When tetragonal (P4mm) KNbO3(001) sandwiched between short-circuited Rh(001) electrodes (16 cation planes thick, ending in NbO2 below and KO above, fcc Rh strained to fit the film, abrupt single-domain model, polarized toward the top interface, reached by spontaneous reversal from the opposite polarity, planes counted from the interface that the polarization points away from) is calculated with r²SCAN+rVV10 (remark: not checked against measurements), the out-of-plane polar offset Δz(cation–anion) at cation plane 7 is 0.15 Å, the out-of-plane polar offset Δz(cation–anion) at cation plane 8 is 0.10 Å, the out-of-plane polar offset Δz(cation–anion) at cation plane 9 is 0.15 Å, the out-of-plane polar offset Δz(cation–anion) at cation plane 10 is 0.10 Å, the out-of-plane polar offset Δz(cation–anion) at cation plane 11 is 0.15 Å and the out-of-plane polar offset Δz(cation–anion) at cation plane 12 is 0.10 Å. We ran r²SCAN+rVV10 on the Mo(110)/wz-Al0.67Sc0.33N(0001)/Mo(110) heterostructure under short-circuit conditions (8 cation planes thick, ordered alloy with zigzag chains of the rarer cation, bcc Mo strained to fit the film, single domain, with Si in place of all the outermost cations at its top interface, polarized toward the top interface, planes counted from the interface that the polarization points away from) (remark: not checked against measurements) and found that its out-of-plane polar offset Δz(cation–anion) at cation plane 7 is 0.54 Å and its out-of-plane polar offset Δz(cation–anion) at cation plane 8 is 0.88 Å.